We ran GGA-PBE on In<sub>3</sub>Ga<sub>2</sub>As<sub>3</sub>Sb<sub>2</sub> (space group R3m) and found that its lattice parameter a is 4.385 Å, its lattice parameter c is 53.82 Å, its mass density is 5.294 g/cm3, its average nearest-neighbor distance is 2.616 Å and its shortest interatomic distance is 2.497 Å.
When Hf substituting for Nb (site 5 of 6) in Nb2AsP (space group Cm) (5.56% Hf) is calculated with GGA-PBEsol, the lattice parameter a is 11.98 Å, the cell length b is 3.371 Å, the lattice parameter c is 10.20 Å, the mean dopant–neighbour distance over the 6 closest atoms is 2.606 Å and the relative change in mean atomic volume is 0.652 %.
We ran GGA-PBEsol on GeSiO<sub>4</sub> (space group Pmmm) and found that its lattice parameter a is 2.785 Å, its cell length b is 6.097 Å, its lattice parameter c is 6.111 Å, its mass density is 5.272 g/cm3, its average nearest-neighbor distance is 1.817 Å and its average distance between Ge and its 6 nearest neighbours is 1.864 Å.
We ran GGA-PBEsol on the N<sub>O</sub> defect (4-fold site) in Sr<sub>2</sub>ZrTiO<sub>6</sub> (space group I4/m) (N doping level: 8.33%) and found that its lattice parameter a is 5.643 Å, its lattice parameter c is 8.102 Å, its mean dopant–neighbour distance over the 2 closest atoms is 2.058 Å and its relative change in mean atomic volume is 1.076 %.